compound  space group  method  D_calc [g/cm³]
ordered Ge0.0625Si0.9375C  Pm, no. 6  HSE06+D3  3.51